First-principles data

Ca2SnSe2S (Imm2, #44) | DFT-PBEsol | shear sound speed (polycrystalline): 2.704 km s⁻¹ | θD^el: 306.2 K
LuCuSi (P63mc), +3% biaxial strain in the (0001) plane, other dimensions held | r2SCAN+SOC | density of states within about 0.2 eV of the Fermi energy: 0.149 states/eV per atom | energy relative to the unstrained structure: 26.07 meV atom⁻¹ | average in-plane normal stress (+ tensile, − compressive): 7.598 GPa
Hf2PbC (P63/mmc), +1.5% biaxial strain in the (0001) plane | N12 | density of states within about 0.2 eV of the Fermi energy: 0.374 states/eV per atom | energy relative to the unstrained structure: 6.665 meV atom⁻¹ | average in-plane normal stress (+ tensile, − compressive): 4.323 GPa
indium aluminum gallium antimonide In3Al2GaSb6 (P31m, #157), (0001) plane strained biaxially by +1.5% | DFT-r2SCAN (remark: without LO-TO splitting) | maximum zone-center phonon frequency (no LO-TO splitting): 298 1/cm